1. theta-Al2O3 (space group C2/m), Ga on Al's site next to Hf on Al's site, charge 0, spin 1/2, on the Al site with 4 O at a mean 1.77 Å and the Al site with 6 O at a mean 1.93 Å, about C1 symmetry, nucleus: Al with 6 O at 1.79 to 2.01 Å, 3.06 Å from the atom with the most spin: r2SCAN on HSE06 geometries (remark: this charge is never the stable one) quadrupole coupling constant CQ(²⁷Al) -6.64 MHz, Voronoi spin population of the atom 0.011 electrons
2. β-Si3N4, Tc_Si, charge +2, spin 1/2, about Cs symmetry: HSE06 total nitrogen spin population 0.26 electrons, total silicon spin population 0.06 electrons, total technetium spin population 0.69 electrons
3. gallium zinc oxide (amorphous, 1 Ga per 2 Zn), Zn atom (with a share of the trapped electrons; neighbours O at 1.95, 1.97 and 2.07 Å; nearest metal Zn at 2.48 Å; 1.73 Å from the defect) at an O vacancy (charge 0; the missing O was bonded to 4 Zn; nearest metals Zn at 1.4 Å, Zn at 1.4 Å, Zn at 1.7 Å, Zn at 3.1 Å and Zn at 3.4 Å): HSE06 ΔSCF on r2SCAN geometries (remark: not checked against measurements; a learned potential made the glass) zinc 2p core-level binding energy minus its mean value in the film without defects -0.08 eV
4. post-reaction complex of the silylation NbBr5 + Si2Cl6 → Nb(SiCl3)Br4 + SiBrCl3 in the gas phase, singlet: ωB97X-D3(BJ) entropy minus the summed entropies of the isolated reactants, all at 1 bar and 298 K -167.8 J/(mol K), Nb–Cl bond length (additional bond between the reactants) 2.95 angstrom, Nb-Cl Mayer bond order (extra bond between the reactants) 0.31, Hirshfeld fragment charge (first reactant) 0.02 e
5. bare Ir(111), band of the antisymmetric Ru-O stretch of O bonded to Ir and Ru (one mode per cell) at the reacting site after the step RuO4 → RuO3* + O*, 1.0 nm² cell: r2SCAN+rVV10 (remark: not checked against measurements; the product may have lower forms) out-of-plane IR intensity per cell 0.0 km/mol
6. amorphous mixed oxide of indium, gallium and zinc in the atomic proportions 2:1:2, Zn atom (bonded to 4 O; 3.50 Å from the defect) at interstitial H (charge -1; as H on metal; nearest metals Zn at 1.7 Å, Zn at 1.7 Å, In at 3.2 Å, In at 3.2 Å and Zn at 3.5 Å): r²SCAN (remark: such values missed their lab check; a learned potential made the glass; usually not the lowest form at this charge) ⁶⁷Zn quadrupolar coupling constant C_Q 21.0 MHz, asymmetry ηQ of the quadrupole coupling tensor 0.81
7. rearranged form of bare monoclinic HfO2(001), then modified (added HCl: 5.7 per nm²), recoil ejection of HfCl from the surface, kick along the outward normal to the group HfCl as a whole, which has 5 Hf-O and 1 Hf-Cl bonds to the surface and whose Hf lies 2.21 Å below the highest atom, 1.06 nm² cell at 0 K: r²SCAN pre-kick mean Hf-O bond length to the surface 2.13 angstrom, pre-kick Hf-Cl surface-attachment bond length 2.58 angstrom, initial Hf-Cl bond length within the group 2.58 angstrom, total Bader charge of the group before recoil 1.89 e, Bader charge on the kicked Hf atom before the kick 2.60 e, average QTAIM charge of the Cl atoms directly bonded to it before the impulse -0.67 e
8. bare (-111) surface of monoclinic ZrO2, Si atom (bonded to O and 3 C) of intact adsorbed SiMe3(OMe), coverage 0.75 per nm²: r2SCAN ΔSCF on r2SCAN+rVV10 geometries (remark: its lab check passed, but had no case like this; at best metastable, as a reacted form is lower) Si 2p3/2 binding energy (referenced to the vacuum level of the adsorbate-free surface, calibrated to one measured line) 106.67 eV
9. a shorted capacitor of wurtzite ZnO (0001) between Mo-ended MoN(0001) electrodes, 8 cation planes thick, NiAs-type MoN strained to fit the film, single domain, planes counted from the interface that the polarization points away from: r2SCAN+rVV10 (remark: not checked against measurements; an interface reacted) out-of-plane polar shift between the cation and anion sublattices at cation layer 1 1.28 angstrom, out-of-plane polar shift between the cation and anion sublattices at cation layer 2 0.67 angstrom, out-of-plane polar shift between the cation and anion sublattices at cation layer 3 0.64 angstrom, out-of-plane polar shift between the cation and anion sublattices at cation layer 4 0.63 angstrom, out-of-plane polar shift between the cation and anion sublattices at cation layer 5 0.62 angstrom, out-of-plane polar shift between the cation and anion sublattices at cation layer 6 0.60 angstrom
10. hydroxylated (001) surface of anatase TiO2 with 4.7 terminal OH groups per nm², Cl atom (in ClHOTi; bonded to Ti) of the adsorbed product of the step (O)2TiCl2* + H2O → (O)2TiCl(OH)* + HCl (earlier: TiCl4 binds at O-H and loses Cl as HCl, then the grafted group loses Cl as HCl to another O-H), coverage 0.78 per nm²: r2SCAN ΔSCF on r2SCAN+rVV10 geometries (remark: not checked against measurements; the real surface's full reconstruction is left out; the product may have lower forms) Cl 2p3/2 core-electron binding energy shift (ΔCEBE) relative to Cl bound to Ti in an isolated TiCl4 molecule -1.82 eV, Cl 2p3/2 CLS in the initial-state approximation, relative to Cl bonded to Ti in isolated TiCl4 molecules -0.88 eV, Cl 2p3/2 core-level shift minus its initial-state part, relative to Cl bonded to Ti in gas-phase TiCl4 -0.94 eV
11. a Si vacancy with added H near the interface of SiO2 on 4H-SiC(11-20), 2.3 Å into the 4H-SiC from interface 1: HSE06 (remark: one site in one model; this method missed its lab check) C-13 isotropic hyperfine constant (A_iso) on the maximum-spin atom, charge state -2 115.5 MHz
12. alpha-MoO3 (space group Pnma), interstitial Cu, in the growth that favours it most, with chemical potentials relative to the elements of -0.31 eV for Cu: r2SCAN+rVV10 with HSE06 band edges (remark: a lower state may be missing; not checked against measurements) defect formation energy of the +3 charge state for EF at the valence band edge -4.08 eV, defect formation energy of the +2 charge state for EF at the valence band edge -3.62 eV, defect formation energy of the +1 charge state for EF at the valence band edge -1.77 eV, defect formation energy of the 0 charge state for EF at the valence band edge 1.38 eV, formation energy for EF in the middle of the band gap -0.37 eV
13. AlRu (space group No. 221), Ti_Al + O_i defect complex, CsCl type structure, 108-site supercell, 1.92 Å apart, sharing no host neighbours, O beside 1 Al: PBEsol on rescaled r2SCAN geometries (remark: not checked against measurements) pair binding energy (positive when binding is favorable) 0.323 eV
14. (0001) surface of GaN, three quarters of its topmost gallium atoms capped by NH2 and the remainder by NH3, following adsorption of 1.0 HF per square nanometer, 1.05 nm² cell: r2SCAN+rVV10 (remark: the polar slab has an unscreened field) average Bader charge on added F atoms coordinated to 1 Ga -0.80 e, average F-Ga distance for added F with 1 bonded Ga neighbors 1.853 angstrom
15. transition state of the gas-phase protolysis Ti(N(CH3)2)4 + H2O2 → Ti(N(CH3)2)3(OOH) + HN(CH3)2, singlet path: ωB97X-D3(BJ) breaking Ti–N bond length 2.08 angstrom, Mayer bond order of the breaking Ti–N bond 0.67, breaking H–O bond length 1.25 angstrom, Mayer bond order of the breaking H–O bond 0.52, Ti-O distance (forming bond) 2.29 angstrom, Mayer bond index for the forming Ti-O bond 0.51
16. amorphous In-Ga-Zn oxide (In:Ga:Zn = 1:3:6), Zn atom (bonded to 4 O; to 5 O without the defect; 2.31 Å from the defect) at an O vacancy holding one H (charge +1; as H on metal; the missing O was bonded to 1 Ga and 3 Zn; nearest metals Ga at 1.8 Å, Zn at 2.0 Å, Zn at 2.3 Å, Zn at 2.8 Å and Ga at 3.4 Å): HSE06 on r2SCAN geometries (remark: such values missed their lab check; a learned potential made the glass; the sign means little, as η is near 1) ⁶⁷Zn quadrupolar coupling constant C_Q -41.4 MHz